DFT results

the reaction AlBr2I* → AlBrI* + Br* on Al/Sc-terminated Al3Sc(111); r2SCAN+rVV10//rev-vdW-DF2 (remark: this method puts whole depositions too far uphill); reaction energy for separately adsorbed reactants and products -0.09 eV